First-principles data

orthorhombic intermetallic W5Mo (space group #65); HSE06; DOS near EF (about ±0.4 eV): 0.356 states/eV per atom
HfZrO4 (space group Cmmm), +0.5% biaxial strain in the (100) plane; r2SCAN-L; calculated VBM–CBM gap: 3.76 eV
Y2PdTe (space group R-3m); PBEsol; c13: 56.60 GPa; c33: 108.3 GPa; c44: 34.67 GPa; directionally averaged bare plasma frequency: 3.046 eV; ωp (basal plane): 2.935 eV; c-axis Drude plasma frequency: 3.255 eV
tetragonal MgSnZn2Te4 (magnesium tin zinc telluride) (space group #82), constrained to the CdSnZn2Te4 lattice; BEEF-vdW; calculated VBM–CBM gap: 0.79 eV
tetragonal LaIrSiP (space group #129); LDA; formation energy from the elements: -1.19 eV atom⁻¹
rhombohedral ordered Mg0.2Hg0.8Se (space group #160); PBEsol; lowest optical-branch frequency at the BZ center (negative for an imaginary mode): 17.30 1/cm
tetragonal intermetallic CuAuSn (space group #107); r2SCAN; ρph(300 K) in the ab plane: 14.26 micro-ohm cm; phonon-limited resistivity along the c axis at 300 K: 18.83 micro-ohm cm; electron-phonon coupling strength λ: 0.682; electron MFP at 300 K: 7.363 nm
tetragonal Co2Ni4AlGe5 (cobalt nickel aluminum germanide) (space group #139); LDA+SOC; DOS near EF (about ±0.4 eV): 0.587 states/eV per atom; maximum spin magnetic moment on a single atom: 0.315 μB; magnitude of the largest atomic orbital magnetic moment: 0.025 μB